Crystal  System  Theory  Remark  Result
In2O3 with an amorphous structure  In atom (bonded to 6 O at 2.03 to 2.32 Å), defect-free quenched configuration #2  r2SCAN with semicore states  such values missed their lab check, which had only other elements; a learned potential made the glass  QCC C_Q for In-115 -265 MHz
a-SiO2 with a surface OH coverage of 4.1 per nm²  reaction O-H* + Ru(EtCp)2 → O-Ru(EtCp)* + EtCpH (Ru(EtCp)2 = bis(ethylcyclopentadienyl)ruthenium) at a full inhibitor layer of bis(dimethylamino)dimethylsilane (bound by SiMe2(NMe2)2 + H* → SiC4H12N* + C2H7N; 2.1 per nm²), 1.45 nm² supercell, gas pressure 10 Pa  transition-state theory on HSE06-D3(BJ)//r2SCAN+rVV10  not checked against measurements; one patch of a glass that a learned potential made; the slab has a lower form; with estimated vibrations  lg(r_net / s⁻¹) per site, competing pathways excluded, T = 150 °C -35.0; lg(r_net / s⁻¹) per site, competing pathways excluded, T = 250 °C -29.0; lg(r_net / s⁻¹) per site, competing pathways excluded, T = 350 °C -24.8